Simulation summary

crystal & space group & case & observed & method & remark & formation energy from the elements [eV per atom] \\
\hline
TNSe & - & freestanding sheet & - & PBEsol & - & -0.73 \\
ordered In$_{0.25}$Ga$_{0.75}$Te$_{0.25}$Se$_{0.75}$ & P3m1 & - & - & PBE+D3(BJ) & - & -0.44 \\
spinel Sc$_{2}$CdS$_{4}$ & - & - & - & PBEsol & - & -1.59 \\
Gd-Y-Zn-Sn compound GdY$_{2}$Zn$_{4}$Sn$_{4}$ & Immm & - & - & PBE+U & - & -0.40 \\
ordered Sn$_{0.375}$Si$_{0.625}$ & Pmm2 & - & - & PBEsol & - & 0.14 \\
TiRuSrBaO$_{6}$ & P4$_{2}$/mmc & - & - & r²SCAN & doubtful: it includes the strain energy of another functional's geometry & -2.73 \\
Sr2NbPbO6 & P4/mmm & - & - & PBEsol & - & -2.36 \\
platinum ruthenium nickel silicide PtRuNi$_{2}$Si$_{4}$ & Pm & - & - & PBE & doubtful: it includes the strain energy of another functional's geometry & -0.57 \\
Ta$_{2}$Si$_{6}$CGe$_{7}$ & P3m1 & - & - & PBEsol & - & 0.48 \\
ZrO2 & P42/nmc & - & ZrO2 (phase not stated): formation enthalpy -1100.6 kJ/mol (298 K) & LDA & doubtful: it includes the strain energy of another functional's geometry & -3.85 \\
copper scandium tin oxide CuScSn$_{2}$O$_{6}$ & R3 & - & - & MACE-MPA-0 (machine-learned potential) & - & -1.98 \\
ZrGeSi$_{2}$O$_{8}$ & P3m1 & - & - & r²SCAN & - & -2.72 \\